First-principles data

Pb3HgS2Te2 [P4/mmm, No. 123] / MACE-MPA-0 (machine-learned potential) / formation energy -0.33 eV per atom